Within r2SCAN+rVV10, CsPbPuI6 [P312] is found to have a formation energy of -1.25 eV/atom.
Within r2SCAN+rVV10, Bi₄SnS₇ [Cm] is found to have an elastic constant (C11) of 61.9 GPa, an elastic constant (C12) of 32.1 GPa, an elastic constant (C13) of 27.4 GPa, an elastic constant (C22) of 107 GPa, an elastic constant (C23) of 28.3 GPa and an elastic constant (C33) of 80.7 GPa.
Ru₅Sn₇ [I4mm] was studied in DFT-r2SCAN, where its volume equals 19.6 Å³/atom.
Within DFT-r2SCAN, Y2Ni3Ge4 [Cmce] is found to have a states at the Fermi level per eV per atom of its element (Y 4d) of 0.60, a states at the Fermi level per eV per atom of its element (Ni 3d) of 0.61, a states at the Fermi level per eV per atom of its element (Ge 4s) of 0.037 and a states at the Fermi level per eV per atom of its element (Ge 4p) of 0.29.
Within r2SCAN+rVV10, Mg5MnSb4 [P3m1] is found to have an elastic constant (C11) of 83.1 GPa, an elastic constant (C12) of 41.2 GPa, an elastic constant (C13) of 24.5 GPa, an elastic constant (C33) of 89.6 GPa, an elastic constant (C44) of 17.9 GPa and an elastic constant (C14) of -4.5 GPa.
Within DFT-r2SCAN, Ni₅Pt₆Zn [Immm] is found to have a formation energy of -0.21 eV/atom.
La₂Ir₂AsPO₂ [P4mm] was studied in DFT-r2SCAN, where its states at the Fermi level equals 0.28 per eV per atom.
Within r2SCAN + SOC, RbPdHBr₆ [P1̄] is found to have a valence spin splitting of 0.00 meV, a valence spin splitting coefficient α of 0.00 eV Å, a conduction spin splitting of 0.00 meV and a conduction spin splitting coefficient α of 0.00 eV Å.
Within DFT-r2SCAN, Y₃PdPt₈ [R3m] is found to have an interband ε2 (3 eV) of 13 and an interband ε2 (5 eV) of 6.9.
Within DFT-r2SCAN, Sc₄IrAu₂ [R3̄m] is found to have a plasma frequency of 3.11 eV, a rms Fermi velocity of 3.10 ×10⁵ m/s, a resistivity times mean free path of 17.0 ×10⁻¹⁶ Ω m², a lowest plasma frequency of 3.06 eV, a highest plasma frequency of 3.23 eV and a resistivity times mean free path along best axis of 15.6 ×10⁻¹⁶ Ω m².
Hf₄AuZn [P4/mmm] was studied in DFT-r2SCAN, where its wavelength (dip in reflectance) equals 520 nm and its reflectance (dip in reflectance) equals 48 %.
Within DFT-r2SCAN, La₃Y₄In₄ [Immm] is found to have an electrons per atom (filled shells, La 5d) of 2.0, a band centre from the Fermi level (filled shells, La 5d) of -1.34 eV, an electrons per atom (filled shells, La 4f) of 0.1, a band centre from the Fermi level (filled shells, La 4f) of -0.84 eV, an electrons per atom (filled shells, Y 4d) of 1.9 and a band centre from the Fermi level (filled shells, Y 4d) of -1.37 eV.
HfZr₃Bi₂Sb₂ [P3m1] was studied in r2SCAN+rVV10, where its shear modulus equals 46.4 GPa, its Young's modulus equals 120 GPa, its Poisson ratio equals 0.29, its density equals 9.13 g/cm³, its hydrostatic bulk modulus equals 97.0 GPa and its universal anisotropy index equals 1.9.
NaFeTiO₄ [Pmc2₁] was studied in r2SCAN+U, where its mean Bader charge (Na) equals 0.88 e, its mean Bader charge (Fe) equals 1.92 e, its mean Bader charge (Ti) equals 2.37 e and its mean Bader charge (O) equals -1.29 e.
Sr₆PdN [C2/m] was studied in r2SCAN+rVV10 (remark: metallic, and in good metals electrons carry most of the heat), where its bulk over shear modulus equals 1.75, its longitudinal sound speed equals 3.21 km/s, its transverse sound speed equals 1.83 km/s, its mean sound speed equals 2.03 km/s, its Debye temperature equals 180 K and its minimum lattice thermal conductivity equals 0.34 W/(m K).
Ca2Au3Si [Cm] was studied in DFT-r2SCAN, where its elastic constant (C44) equals 32.9 GPa, its elastic constant (C55) equals 33.4 GPa, its elastic constant (C66) equals 26.2 GPa, its elastic constant (C15) equals 8.0 GPa, its elastic constant (C25) equals 16.1 GPa and its elastic constant (C35) equals 7.2 GPa.
Within r2SCAN+rVV10, C₇H₁₄N₄O₅S [P1] is found to have an electrons per atom (filled shells, C 2p) of 2.4, a band centre from the valence band top (filled shells, C 2p) of -5.93 eV, an electrons per atom (filled shells, H 1s) of 0.5, a band centre from the valence band top (filled shells, H 1s) of -6.40 eV, an electrons per atom (filled shells, O 2p) of 4.7 and a band centre from the valence band top (filled shells, O 2p) of -4.44 eV.
Within r2SCAN+rVV10, C₃₄H₂₆Co₂N₈O₁₀ [P1̄] is found to have an elastic constant (C44) of 14.9 GPa, an elastic constant (C55) of 12.1 GPa, an elastic constant (C66) of 12.4 GPa, an elastic constant (C14) of 8.5 GPa, an elastic constant (C15) of -11.2 GPa and an elastic constant (C16) of -16.1 GPa.
Within DFT-HSE06, MgZnHfO₄ [Imma] is found to have a computed band gap of 5.07 eV.
V [Fddd] was studied in DFT-r2SCAN, where its resistivity times mean free path along worst axis equals 6.46 ×10⁻¹⁶ Ω m².
Within r2SCAN+rVV10, AgMn2InTe4 [I-42m] is found to have an electron density of states mass of 0.74 m_e, an effective density of conduction states at 300 K of 1.6e+19 per cm³, a distance to the next conduction band of its spin of 0.60 eV, a hole mass of 1.6 m_e, a hole density of states mass of 4.1 m_e and an effective density of valence states at 300 K of 2.1e+20 per cm³.
HfTaNb2C4 [P2/m] was studied in DFT-r2SCAN, where its states at the Fermi level per eV per atom of its element (Hf 5d) equals 0.20, its states at the Fermi level per eV per atom of its element (Ta 5d) equals 0.37, its states at the Fermi level per eV per atom of its element (Nb 4d) equals 0.63 and its states at the Fermi level per eV per atom of its element (C 2p) equals 0.17.
CuBeGaSe₃ [Cm] was studied in DFT-r2SCAN, where its electron density of states mass equals 0.17 m_e, its effective density of conduction states at 300 K equals 1.8e+18 per cm³, its distance to the next conduction band equals 1.48 eV, its hole mass equals 0.75 m_e, its hole density of states mass equals 2.4 m_e and its effective density of valence states at 300 K equals 9.5e+19 per cm³.
RbFeP₃O₉ [P1] was studied in r2SCAN+U, where its volume equals 16.0 Å³/atom.